Simulation summary

Q: What does r²SCAN+rVV10 give for Fm-3m Cu(110) on I-42d CuAlS2(110) (remark: this method failed a lab check: work of separation)?
A: The interfacial work of separation is 1.66 J m-2.

Task: estimate the r²SCAN+rVV10 result for a TiAl3(112) [I4/mmm]/YGa2(10-11) [P6/mmm] junction.
Answer: interfacial work of separation 2.23 J m-2, shortest interatomic distance across the interface 2.44 Å and ΔΦ (TiAl3 relative to YGa2) -0.00730 eV

Q: What does r²SCAN+rVV10 give for a CoSi2(111) [Fm-3m]/NbB(010) [Cmcm] junction?
A: The interfacial work of separation is 4.46 J m-2, the shortest interatomic distance across the interface is 2.42 Å and the ΔΦ (CoSi2 relative to NbB) is 1.09 eV.

Q: What does r²SCAN+rVV10 give for a MoO3(100) [Pnma]/CaI2(0001) [P-3m1] junction?
A: The interfacial work of separation is 0.165 J m-2, the shortest interatomic distance across the interface is 3.41 Å and the interface dipole (ID) is 0.195 eV.

Q: What does r²SCAN+rVV10 give for a Li(100) [Im-3m]/Ho(10-10) [P63/mmc] junction, fit 3?
A: The interfacial work of separation is 1.30 J m-2, the shortest interatomic distance across the interface is 3.09 Å and the ΔΦ (Li relative to Ho) is -0.449 eV.

Task: estimate the r²SCAN+rVV10 result for a NbN(100) [Fm-3m]/Cu2CdSnTe4(001) [I-42m] junction (remark: this method failed a lab check: work of separation).
Answer: interfacial work of separation 0.989 J m-2

Task: estimate the r²SCAN+rVV10 result for a SmRh(100) [Pm-3m]/Hf5Te4(110) [I4/m] junction.
Answer: interfacial work of separation 2.60 J m-2, shortest interatomic distance across the interface 2.48 Å and ΔΦ (SmRh relative to Hf5Te4) 0.835 eV

Task: estimate the r²SCAN+rVV10 result for a ThCl4(001) [I41/amd]/BaSnO3(100) [Pm-3m] junction, fit 2.
Answer: interfacial work of separation 0.836 J m-2, shortest interatomic distance across the interface 2.10 Å and interface dipole (ID) 3.02 eV

Task: estimate the r²SCAN+rVV10 result for a ZrO2(100) [P42/nmc]/Gd3GaO6(110) [Cmc21] junction.
Answer: interfacial work of separation 1.98 J m-2, shortest interatomic distance across the interface 2.11 Å and interface dipole (ID) 0.881 eV

Q: What does r²SCAN+rVV10 give for a Mo3Ge(110) [Pm-3n]/Al(100) [Fm-3m] junction, fit 4?
A: The interfacial work of separation is 4.66 J m-2, the shortest interatomic distance across the interface is 2.49 Å and the ΔΦ (Mo3Ge relative to Al) is -0.403 eV.

Q: What does r²SCAN+rVV10 give for a KLaTe2(10-14) [R-3m]/Cu2ZnGeSe4(101) [I-42m] junction?
A: The interfacial work of separation is 0.593 J m-2, the shortest interatomic distance across the interface is 2.76 Å and the interface dipole (ID) is -1.30 eV.

Q: What does r²SCAN+rVV10 give for a Sr2Ta2O7(010) [Cmcm]/GaN(110) [F-43m] junction?
A: The interfacial work of separation is 0.824 J m-2, the shortest interatomic distance across the interface is 2.00 Å and the interface dipole (ID) is -1.36 eV.